DFT results

NaLa₂TaO₆ (P2₁/c) (under uniaxial strain of +2% in the [100] direction) was studied in DFT (PBEsol), where its static dielectric constant κ equals 30.
Ga2TaNbO8 (P2) was studied in SevenNet-0+D3(BJ) (machine-learned potential), where its softest optical mode frequency at q = 0 (negative if unstable) equals 116.2 cm⁻¹.
Within PBE0, LaInSe₂ (P2₁) is found to have a calculated E_g of 1.1 eV.
Ta₂Rh₃Au (Pm) was studied in r2SCAN meta-GGA, where its volume equals 16 Å^3/atom.